First-principles data

monolayer WS2 on monolayer MoS2 in the antiparallel AbA BaB configuration, stacking order: bottom → top, anions: uppercase, in-plane lattices: strained to match | optB86b-vdW (remark: not checked against measurements) | out-of-plane potential difference (top minus bottom, in vacuum) 34.2 mV | wavenumber of the rigid-layer shear mode 19.8 1/cm | rigid-layer breathing mode frequency 34.5 1/cm
amorphous In-Ga-Zn oxide (In:Ga:Zn = 2:2:1), In atom (with a share of the trapped electrons; neighbours O at 2.10, 2.12, 2.32 and 2.40 Å; nearest metal In at 2.77 Å; 2.47 Å from the defect) at interstitial H (charge -1; as a hydroxyl; nearest metals In at 2.5 Å, In at 2.7 Å, Ga at 2.8 Å, In at 2.8 Å and In at 2.9 Å) | r2SCAN meta-GGA (remark: such values missed their lab check, which had only other elements; a learned potential made the glass; metals trap two of the electrons, and in HSE06 such forms are almost never as stable as charge +1; the sign means little, as η is near 1) | ¹¹⁵In NMR quadrupolar coupling parameter C_Q -233 MHz | quadrupolar asymmetry parameter η_Q 1